formula, case, theory, remark, C_Q (e²qQ/h) of ¹⁷O [MHz]
"InGaZnO4 (amorphous, low density, 4.75 g/cm³)", "O atom (bonded to 1 In, 1 Ga and 1 Zn; 3.78 Å from the defect) at an O vacancy (charge +2; the missing O was bonded to 3 In; nearest metals In at 2.2 Å, In at 2.3 Å, In at 2.6 Å, Ga at 3.3 Å and Zn at 3.7 Å)", HSE06 on r²SCAN geometries, such values missed their lab check; a learned potential made the glass; includes a lasting rearrangement of the glass, 4.00